Calculated properties

formula; space group; method; result; observed
AcAg2F6; C2/m; r²SCAN; "magnitude of ms(Ag) with SOC 0.31 Bohr magnetons; total ms (with SOC) 0.99 μB per formula unit"; -
IrPd2Zn3; P4/mmm, no. 123; r²SCAN; "Ir 5d PDOS at EF (states/eV/Ir atom) 0.26; Pd 4d PDOS at EF (states/eV/Pd atom) 0.15; Zn 3d PDOS at EF (states/eV/Zn atom) 0.009"; -
calcium carbide; I4/mmm, no. 139; r2SCAN shifted to the HSE06 gap; "ordinary index no at 589 nm (E ⊥ c) 1.86; refractive index n in the crystallographic c direction at λ = 589 nm 2.22"; refractive index 1.75 (tetragonal, at 589 nm, single value), refractive index 1.75 (tetragonal, at 589 nm, 298 K)
Ca2NiIn3; Pmm2, no. 25; r²SCAN; "shortest Ni–In distance 2.61 angstrom; shortest In–In bond length 2.86 angstrom; shortest Ca–Ni distance 3.11 angstrom; shortest Ca–In distance 3.12 angstrom"; -
AuScSnSeS2; Cmcm; r²SCAN; "mean atoms-in-molecules (AIM) charge on Au -0.01 e; mean atoms-in-molecules (AIM) charge on Sc 1.87 e; mean atoms-in-molecules (AIM) charge on Sn 1.09 e; mean atoms-in-molecules (AIM) charge on Se -0.99 e; mean atoms-in-molecules (AIM) charge on S -0.98 e"; -
Ag2AuTe3; Immm; r²SCAN; "mean atoms-in-molecules (AIM) charge on Ag 0.19 e; mean atoms-in-molecules (AIM) charge on Au -0.18 e; mean atoms-in-molecules (AIM) charge on Te -0.07 e"; -
Ca2Pt9Ga6; P6/mmm; r²SCAN; "Vzz(Ca) 1.19 ×10²¹ V/m²; (Vxx − Vyy)/Vzz at the Ca site 0.00; magnitude of CQ(Ca) 1.18 MHz; max. NQR freq. (Ca) 0.252 MHz"; -
YAu2Zn2; I4/mmm, no. 139; r²SCAN; "C11 112 GPa; C12 97.8 GPa; C13 92.3 GPa; C33 163 GPa; C44 36.8 GPa; C66 40.3 GPa"; -